Calculated properties

compound  case  method  remark  result
cleavage of the Sn–O bond of the tin silicate cluster model SnF₃-OSi(OH)₃ by OH⁻ in water  explicit solvation by 3 extra waters, 1 molar etchant, hydrolytic mechanism  r²SCAN-D4/SMD//B3LYP-D4  this method missed its lab check; the change with temperature is unreliable; the metal has fewer neighbors than in many solids, so may react far more easily than its film; the metal may hold too few waters; ωB97M-V's barriers on metals are below measured ones; forms with a further bridge, which can be much lower, were left out  common logarithm of the transition-state theory (TST) rate per bond per second in 1 molar etchant at 80 °C 5.2
reaction of the F⁻ anion with InF₂(H₂O)–NHIn(OH)₂(H₂O) (model compound for InN) that cleaves the In–N linkage in water  1 M etchant, 3 more waters treated explicitly, bond from the metal to the incoming group forms first  ωB97M-V/C-PCM//B3LYP-D4  this method missed its lab check; the change with temperature is unreliable; the metal has fewer neighbors than in many solids, so may react far more easily than its film; the metal may hold too few waters; ωB97M-V's barriers on metals are below measured ones; forms with a further bridge, which can be much lower, were left out  common logarithm of the transition-state theory (TST) rate per bond per second in 1 molar etchant at 80 °C 1.1
the aqueous cleavage of the Si-N bond of Si(OSiH3)2(NH2)-NHSiH3 (a cluster model of silicon oxynitride) by OH⁻ with N(CH3)4⁺  3 further explicit waters, etchant at 1 mol/L, its parts already together, associative path  ωB97M-V/C-PCM//B3LYP-D4  this method missed its lab check; the change with temperature is unreliable; probably overstates the barrier, as another protonated group would leave first; ωB97M-V's Si-N barriers are far below those from measured etch rates  lg(k/s⁻¹) per bond from Eyring theory at 80 °C and c(preassociated etchant) = 1 mol/L 4.3
oxidation of the Ge–Si bond in Ge(OH)₃-SiH₃ (a cluster model of SiGe) by aqueous H₂O₂ in the presence of NH₃  3 extra explicit H2O, preassociated etchant at 1 mol/L, multistep oxidation  LC-ωPBE-D3(BJ)/SMD//B3LYP-D4  this method missed its lab check; the change with temperature is unreliable; ωB97M-V's barriers for Ge and SiGe are far above those from measured etch rates  lg(k/s⁻¹) per bond from Eyring theory at 80 °C and c(preassociated etchant) = 1 mol/L 0.2